Simulation summary

compound, space group, system, theory, result
SnSi5C6, P3m1, -1.2% biaxial strain in the (0001) plane, PBE, volume per atom 11.2 Å³ per atom
MoSeTe, -, freestanding sheet, PBE, calculated energy band gap 0.20 eV
In3GaTe4, P3m1, "(0001) biaxial strain, ε = -3%", HSE06@PBE, calculated E_g (direct) 1.422 eV
HgNi3OF6, Cmc21, -, PBE+U, formation energy -1.75 eV per atom